DFT results

With r²SCAN+rVV10, we obtain for Nb2Ni3RhAl6 [I4mm] (at 10 GPa) a density of states within about 0.4 eV of the Fermi level of 0.429 states/eV per atom.

With LDA, we obtain for Nb3Al3Si2C4 [P-3m1] a density of states within about 0.4 eV of the Fermi level of 0.331 states/eV per atom.

With HISS, we obtain for rock-salt GaP [Fm-3m] a density of states within about 0.4 eV of the Fermi level of 0.392 states/eV per atom and a highest zone-centre vibration of the computed cell of 283.8 cm⁻¹.

Calculations on LaZnSi [P-6m2] with LDA yield a density of states within about 0.4 eV of the Fermi level of 0.676 states/eV per atom.

Calculations on Ru3ZrSi2 [P-3m1] with PBEsol yield a density of states within about 0.4 eV of the Fermi level of 0.210 states/eV per atom, a shear modulus (Hill average) of 101.2 GPa, a Young's modulus (Hill average) of 267.4 GPa, a highest zone-centre vibration of the computed cell of 290.3 cm⁻¹, an energy of mixing from RuSi and RuZr in the Pm-3m structure of -37.53 meV/atom and a Poisson's ratio (Hill average) of 0.321.

With HSE06, we obtain for LuOs2Si2 [I4/mmm] a density of states within about 0.4 eV of the Fermi level of 0.399 states/eV per atom.

With r2SCAN, we obtain for VAu5 [P2/m] a density of states within about 0.4 eV of the Fermi level of 0.471 states/eV per atom and a largest spin moment on one atom of 2.664 μB.

Calculations on CsTaF3 [Pm-3m] (on the lattice of CsVF3) with r²SCAN+D3(BJ) (remark: doubtful: a missing or small moment may come from starting with too little spin, or none) yield a density of states within about 0.4 eV of the Fermi level of 0.809 states/eV per atom.

Calculations on Sc6AgAuIn4 [I4/mmm] with r2SCAN yield a density of states within about 0.4 eV of the Fermi level of 0.766 states/eV per atom.

With PBEsol, we obtain for CoRuPd2Si2 [P-4m2] a density of states within about 0.4 eV of the Fermi level of 0.811 states/eV per atom, a spin polarisation near the Fermi level of -39.07 %, a highest zone-centre vibration of the computed cell of 422.4 cm⁻¹ and a largest spin moment on one atom of 1.095 μB.

Calculations on FeCoPt2Ni4 [C222] with r²SCAN+rVV10 yield a density of states within about 0.4 eV of the Fermi level of 0.787 states/eV per atom, a spin polarisation near the Fermi level of -65.06 % and a largest spin moment on one atom of 3.311 μB.

With LAK, we obtain for Mg8Ir2MnCu [P422] (remark: not the ground state) a density of states within about 0.4 eV of the Fermi level of 0.413 states/eV per atom, a spin polarisation near the Fermi level of -21.24 % and a largest spin moment on one atom of 4.123 μB.

With rVV10, we obtain for HfZr3S2Se4Te2 [Cm] a density of states within about 0.4 eV of the Fermi level of 0.173 states/eV per atom, a shear modulus (Hill average) of 19.51 GPa, a Young's modulus (Hill average) of 48.33 GPa, a highest zone-centre vibration of the computed cell of 282.7 cm⁻¹, an energy of mixing from Zr2SSe2Te and Hf2SSe2Te in the Pm structure of 1.177 meV/atom and a Poisson's ratio (Hill average) of 0.239.

With N12, we obtain for SrCaAl4Pt2Pb2 [Amm2] a density of states within about 0.4 eV of the Fermi level of 0.354 states/eV per atom and an energy of mixing from SrAl2PtPb and CaAl2PtPb in the I4mm structure of 5.881 meV/atom.

With r2SCAN, we obtain for Cu4Si [I4/m] a density of states within about 0.4 eV of the Fermi level of 0.243 states/eV per atom.

With PBEsol, we obtain for Nb4VCrC2N4 [Cm] a density of states within about 0.4 eV of the Fermi level of 0.387 states/eV per atom.

With HSE06, we obtain for Mo2Al [P-3m1] a density of states within about 0.4 eV of the Fermi level of 0.373 states/eV per atom and a highest zone-centre vibration of the computed cell of 369.5 cm⁻¹.

With r2SCAN, we obtain for MgGa [Cmmm] a density of states within about 0.4 eV of the Fermi level of 0.306 states/eV per atom.

Calculations on CaSb2 [P2_1/m] with r²SCAN-L yield a density of states within about 0.4 eV of the Fermi level of 0.293 states/eV per atom.

Calculations on V2Au [P-1] with OFR2 yield a density of states within about 0.4 eV of the Fermi level of 1.019 states/eV per atom.

Calculations on Sc2SnO2 [I4/mmm] with optB86b-vdW yield a density of states within about 0.4 eV of the Fermi level of 0.161 states/eV per atom.

Calculations on Ti2V3Fe [R-3m] with AM05 yield a density of states within about 0.4 eV of the Fermi level of 1.079 states/eV per atom.

With MS0, we obtain for Ti3MoRu2 [P4/mmm] a density of states within about 0.4 eV of the Fermi level of 0.650 states/eV per atom.

With AM05, we obtain for Mg3Al3Sb3SO2 [Cm] (on the lattice of Cd3Al3Sb3SO2) a density of states within about 0.4 eV of the Fermi level of 0.061 states/eV per atom.